DFT results

formula & symmetry & case & theory & semilocal ionisation energy [eV] & semilocal electron affinity [eV] \\
\hline
CuGa2AsSe2 & I-4m2 & (100) surface & r2SCAN+rVV10 & 4.78 & 4.47 \\